{"compound": "In2 P1 Sr8", "space_group": "P-1", "method": "DFT-r2SCAN", "DOS within ~0.4 eV of E_F [states/eV per atom]": 0.779}
{"compound": "L12 PdCu3", "space_group": "Pm-3m", "system": "In_Cu center, 1-in-24 replacement", "method": "SOGGA", "DOS within ~0.4 eV of E_F [states/eV per atom]": 0.325}
{"compound": "Al4 C6 Hf1 Zr2", "space_group": "R-3m", "method": "DFT-PBEsol", "lowest ω_opt(Γ) (< 0 if imaginary) [cm^-1]": 96.60}
{"compound": "SrCuSb", "space_group": "P63/mmc", "method": "LAK", "DOS within ~0.4 eV of E_F [states/eV per atom]": 0.181}